Calculated properties

At the r2SCAN+rVV10 level, C14H15ClO2S (P-1) shows a hole effective mass at 4° from the normal to the ac plane of 9.7 m_e, a valence-band hole effective mass at an angle of 6° to the reciprocal axis a* of 27 m_e and a mh at 3° to [001] of 34 m_e.
At the r2SCAN+U level, Co1 O6 Pb1 Pu1 (P-31c) shows an in-plane (ab) hole effective mass of 3.9 m_e and a mh* along c of 1.5 m_e.
At the r2SCAN+rVV10 level, C13H12Cl2O5 (P21) shows an effective mass of holes in the b direction of 6.5 m_e.
At the r2SCAN+rVV10 level, O1 Rb2 S3 U1 (Immm) shows an effective mass of holes in the b direction of 0.47 m_e, a hole effective mass along the a axis of 11 m_e and a mh* along c of 36 m_e.
At the r²SCAN level, HoCdRhO4 (Imma) shows a mh* along c of 1.2 m_e, an effective mass of holes in the b direction of 1.8 m_e and a hole effective mass along the a axis of 2.2 m_e.
According to r2SCAN+rVV10, Pu1 Sb1 Te4 Tl2 (P2/m) has a mh at 7° to the (001) plane normal of 0.26 m_e, a hole band mass in a direction inclined at 7° to [100] of 0.38 m_e and an effective mass of holes in the b direction of 0.41 m_e.
At the r2SCAN+rVV10 level, Cs2CaCu2Cl6 (C2/m) shows an effective mass of holes in the b direction of 4.1 m_e, a hole effective mass along the a axis of 6.0 m_e and a hole effective mass perpendicular to the ab plane of 29 m_e.
According to r2SCAN+rVV10, demicheleite-(Br) (BiSBr) has a mh* along c of 1.1 m_e, an effective mass of holes in the b direction of 1.7 m_e and a hole effective mass along the a axis of 2.4 m_e.
According to r²SCAN, Li1 O6 Ru1 Sc2 (P21/c) has a mh at 7° to the (001) plane normal of 2.6 m_e, an effective mass of holes in the b direction of 2.9 m_e and a hole band mass in a direction inclined at 7° to [100] of 7.6 m_e.
According to r2SCAN+rVV10, Ba4BiPO (I4mm) has an in-plane (ab) hole effective mass of 0.27 m_e and a mh* along c of 1.5 m_e.
At the r2SCAN+rVV10 level, At2 Ge1 Tm2 (P-3m1) shows an in-plane (ab) hole effective mass of 0.48 m_e and a mh* along c of 4.8 m_e.
According to r2SCAN+rVV10, BiInSe3 (Cmc21) has a hole effective mass along the a axis of 0.43 m_e, a mh* along c of 0.60 m_e and an effective mass of holes in the b direction of 1.4 m_e.